DFT results

- ordered Ge0.25Si0.75O2 (space group Immm, #71), +4.5% shear strain between [010] and [001]: MACE-MPA-0+D3(BJ) (machine-learned potential) energy relative to the unstrained cell 5.243 meV/atom, shear stress 4.582 GPa
- V6PN2 (space group P312, #149): PET-OMAD-S (machine-learned potential) volume 11 Å³/atom